Calculated properties

L12 FeNi3 (Pm-3m), Ge_Ni center, 1 in 24 / WC / density of states within about 0.4 eV of the Fermi level: 0.897 states/eV per atom / spin polarisation near the Fermi level: -61.01 % / largest spin moment on one atom: 2.876 μB
Ta2Ir6B (Fm-3m), Nb substituting for Ta, 1 in 8 / OFR2 / density of states within about 0.4 eV of the Fermi level: 0.553 states/eV per atom
S2Ti, Ta_Ti center in a sheet, 11.1% Ta / DFT-PBEsol / density of states within about 0.4 eV of the Fermi level: 0.317 states/eV per atom
Ta2Co (I4/mcm), Sn substituting for Co, 1 in 8 / rMS-RPBEl / density of states within about 0.4 eV of the Fermi level: 0.921 states/eV per atom